Task: estimate the DFT-r2SCAN result for a substitutional bismuth dopant next to a substitutional sulfur dopant in diamond cubic Si (charge +1, C3v symmetry, atom: the defect's S, with 3 Si as neighbours).
Answer: single-atom (Einstein) wavenumber (stiffest axis, with all other atoms held) 297 cm-1, single-atom (Einstein) wavenumber (middle axis, with all other atoms held) 295 cm-1, single-atom (Einstein) wavenumber (softest axis, with all other atoms held) 180 cm-1 and single-atom (Einstein) wavenumber (stiffest axis, with all other atoms held, 64-site cell, one k-point) 300 cm-1

Task: estimate the DFT-r2SCAN result for N on O's site next to N on O's site in α-Al2O3 [R-3c] (charge +1, C1 symmetry, atom: the other of the defect's two N, with 1 N and 3 Al as neighbours).
Answer: single-atom (Einstein) wavenumber (stiffest axis, with all other atoms held) 767 cm-1, single-atom (Einstein) wavenumber (middle axis, with all other atoms held) 636 cm-1 and single-atom (Einstein) wavenumber (softest axis, with all other atoms held) 491 cm-1

Q: What does HSE06 at r2SCAN's lattice give for gallium-site beryllium next to gallium-site germanium in β-Ga2O3 [#12] (charge +1, at a 4-fold site of Ga, C1 symmetry, atom: the defect's Be, with 4 O as neighbours)?
A: The single-atom (Einstein) wavenumber (stiffest axis, with all other atoms held) is 723 cm-1.

Q: What does DFT-HSE06 give for a sulfur-vacancy complex in diamond-cubic Ge (at the measured lattice, charge -2, C3v symmetry, atom: the defect's S, with 3 Ge as neighbours)?
A: The single-atom (Einstein) wavenumber (stiffest axis, with all other atoms held, 64-site cell, one k-point) is 249 cm-1.

Task: estimate the HSE06 at r2SCAN's lattice result for oxygen-site sulfur in alpha-quartz SiO2 (charge 0, C1 symmetry, atom: the defect's S, with 2 Si as neighbours).
Answer: single-atom (Einstein) wavenumber (stiffest axis, with all other atoms held) 488 cm-1

Task: estimate the DFT-r2SCAN result for silicon-site aluminum next to a silicon-on-hafnium antisite defect in hafnon (HfSiO4) (charge -2, C1 symmetry, atom: the defect's Al, with 4 O as neighbours).
Answer: single-atom (Einstein) wavenumber (stiffest axis, with all other atoms held) 668 cm-1, single-atom (Einstein) wavenumber (middle axis, with all other atoms held) 519 cm-1 and single-atom (Einstein) wavenumber (softest axis, with all other atoms held) 486 cm-1

Q: What does DFT-HSE06 give for nitrogen-site carbon next to boron-site magnesium in h-BN (at the measured lattice, charge 0, C1 symmetry, atom: the defect's C, with 2 B and 1 Mg as neighbours)?
A: The single-atom (Einstein) wavenumber (stiffest axis, with all other atoms held) is 1117 cm-1.

Q: What does PBEsol at r2SCAN's lattice give for carbon-site boron in 4H-SiC (4H polytype, charge +1, C3v symmetry, atom: the defect's B, with 4 Si as neighbours) (remark: may depend on the cell's size and k-points)?
A: The single-atom (Einstein) wavenumber (stiffest axis, with all other atoms held) is 754 cm-1.

Q: What does DFT-r2SCAN give for a vacancy of Hf next to interstitial H in HfO2 [Pca21] (charge -1, C1 symmetry, atom: the defect's H, with 1 O as neighbours)?
A: The single-atom (Einstein) wavenumber (stiffest axis, with all other atoms held) is 3409 cm-1, the single-atom (Einstein) wavenumber (middle axis, with all other atoms held) is 1004 cm-1 and the single-atom (Einstein) wavenumber (softest axis, with all other atoms held) is 540 cm-1.

Q: What does DFT-r2SCAN give for gallium-site boron next to arsenic-site oxygen in cubic GaAs (charge -1, Cs symmetry, atom: the defect's B, with 1 O and 2 As as neighbours)?
A: The single-atom (Einstein) wavenumber (stiffest axis, with all other atoms held) is 1050 cm-1, the single-atom (Einstein) wavenumber (middle axis, with all other atoms held) is 525 cm-1 and the single-atom (Einstein) wavenumber (softest axis, with all other atoms held) is 376 cm-1.

Q: What does DFT-r2SCAN give for sulfur-site carbon next to sulfur-site fluorine in 2H-MoS2 [#194] (2H polytype, at the measured lattice, charge 0, C3v symmetry, atom: the defect's C, with 3 Mo and 1 F as neighbours)?
A: The single-atom (Einstein) wavenumber (stiffest axis, with all other atoms held) is 613 cm-1, the single-atom (Einstein) wavenumber (middle axis, with all other atoms held) is 606 cm-1 and the single-atom (Einstein) wavenumber (softest axis, with all other atoms held) is 601 cm-1.

Task: estimate the DFT-r2SCAN result for yttrium-site aluminum next to yttrium-site germanium in cubic Y2O3 (charge +1, C1 symmetry, atom: the defect's Al, with 5 O as neighbours).
Answer: single-atom (Einstein) wavenumber (stiffest axis, with all other atoms held) 441 cm-1, single-atom (Einstein) wavenumber (middle axis, with all other atoms held) 398 cm-1 and single-atom (Einstein) wavenumber (softest axis, with all other atoms held) 306 cm-1

Q: What does DFT-r2SCAN give for Cl on S's site next to interstitial H in 2H-WS2 [P63/mmc] (2H polytype, at the measured lattice, charge -1, Cs symmetry, atom: the defect's H, with 2 W and 1 Cl as neighbours)?
A: The single-atom (Einstein) wavenumber (stiffest axis, with all other atoms held) is 1345 cm-1, the single-atom (Einstein) wavenumber (middle axis, with all other atoms held) is 1338 cm-1 and the single-atom (Einstein) wavenumber (softest axis, with all other atoms held) is 857 cm-1.

Task: estimate the DFT-r2SCAN result for indium-site silicon next to a vacancy on the phosphorus sublattice in zinc-blende InP [#216] (charge 0, Cs symmetry, atom: the defect's Si, with 3 P as neighbours).
Answer: single-atom (Einstein) wavenumber (stiffest axis, with all other atoms held) 277 cm-1, single-atom (Einstein) wavenumber (middle axis, with all other atoms held) 270 cm-1 and single-atom (Einstein) wavenumber (softest axis, with all other atoms held) 250 cm-1

Task: estimate the DFT-r2SCAN result for fluorine-site oxygen next to fluorine-site oxygen in CaF2 [#225] (charge +2, Cs but nearly C2v symmetry, atom: the other of the defect's two O, with 1 O and 4 Ca as neighbours).
Answer: single-atom (Einstein) wavenumber (stiffest axis, with all other atoms held) 1080 cm-1, single-atom (Einstein) wavenumber (middle axis, with all other atoms held) 273 cm-1 and single-atom (Einstein) wavenumber (softest axis, with all other atoms held) 158 cm-1

Task: estimate the RPBE at r2SCAN's lattice result for Mg on Hf's site in HfZrO4 [Pc] (polar orthorhombic phase, Hf and Zr in alternate (001) planes, charge -1, C1 symmetry, atom: the defect's Mg, with 7 O as neighbours).
Answer: single-atom (Einstein) wavenumber (stiffest axis, with all other atoms held) 331 cm-1

Q: What does DFT-r2SCAN give for aluminum-site carbon in 2H-AlN (charge +2, Cs symmetry, atom: the defect's C, with 3 N as neighbours)?
A: The single-atom (Einstein) wavenumber (stiffest axis, with all other atoms held) is 952 cm-1, the single-atom (Einstein) wavenumber (middle axis, with all other atoms held) is 948 cm-1 and the single-atom (Einstein) wavenumber (softest axis, with all other atoms held) is 740 cm-1.

Q: What does DFT-r2SCAN give for Ge on C's site next to interstitial H in C [Fd-3m] (charge +1, C1 symmetry, atom: the defect's H, with 2 C as neighbours)?
A: The single-atom (Einstein) wavenumber (stiffest axis, with all other atoms held) is 3104 cm-1, the single-atom (Einstein) wavenumber (middle axis, with all other atoms held) is 1340 cm-1 and the single-atom (Einstein) wavenumber (softest axis, with all other atoms held) is 520 cm-1.

Task: estimate the DFT-r2SCAN result for W on In's site next to interstitial O in bixbyite In2O3 [Ia-3] (charge +3, C1 symmetry, atom: the defect's O, with 1 O, 1 W and 1 In as neighbours).
Answer: single-atom (Einstein) wavenumber (stiffest axis, with all other atoms held) 710 cm-1, single-atom (Einstein) wavenumber (middle axis, with all other atoms held) 512 cm-1 and single-atom (Einstein) wavenumber (softest axis, with all other atoms held) 306 cm-1

Q: What does DFT-r2SCAN give for gallium-site boron next to interstitial nitrogen in hexagonal GaN (charge -1, Cs symmetry, atom: the defect's B, with 4 N as neighbours)?
A: The single-atom (Einstein) wavenumber (stiffest axis, with all other atoms held) is 941 cm-1, the single-atom (Einstein) wavenumber (middle axis, with all other atoms held) is 633 cm-1 and the single-atom (Einstein) wavenumber (softest axis, with all other atoms held) is 526 cm-1.

Task: estimate the DFT-r2SCAN result for oxygen-site carbon next to zirconium-site yttrium in monoclinic ZrO2 [#14] (charge 0, at a 3-fold site of O, C1 symmetry, atom: the defect's C, with 1 O and 2 Zr as neighbours).
Answer: single-atom (Einstein) wavenumber (stiffest axis, with all other atoms held) 786 cm-1, single-atom (Einstein) wavenumber (middle axis, with all other atoms held) 560 cm-1 and single-atom (Einstein) wavenumber (softest axis, with all other atoms held) 360 cm-1

Q: What does DFT-r2SCAN give for interstitial H next to interstitial H in ZnTe [F-43m] (charge 0, nearly D2d symmetry, atom: one of the defect's two H, with 1 H as neighbours)?
A: The single-atom (Einstein) wavenumber (stiffest axis, with all other atoms held) is 3015 cm-1, the single-atom (Einstein) wavenumber (middle axis, with all other atoms held) is 482 cm-1 and the single-atom (Einstein) wavenumber (softest axis, with all other atoms held) is 343 cm-1.

Task: estimate the DFT-r2SCAN result for oxygen-site nitrogen next to zinc-site tin in B4 ZnO (charge +1, Cs symmetry, atom: the defect's N, with 3 Zn and 1 Sn as neighbours).
Answer: single-atom (Einstein) wavenumber (stiffest axis, with all other atoms held) 688 cm-1, single-atom (Einstein) wavenumber (middle axis, with all other atoms held) 543 cm-1 and single-atom (Einstein) wavenumber (softest axis, with all other atoms held) 533 cm-1

Q: What does DFT-r2SCAN give for hydrogen at an interstitial site in c-BAs (charge -1, C3v symmetry, atom: the defect's H, with 1 B as neighbours)?
A: The single-atom (Einstein) wavenumber (stiffest axis, with all other atoms held) is 2346 cm-1, the single-atom (Einstein) wavenumber (middle axis, with all other atoms held) is 1185 cm-1 and the single-atom (Einstein) wavenumber (softest axis, with all other atoms held) is 1185 cm-1.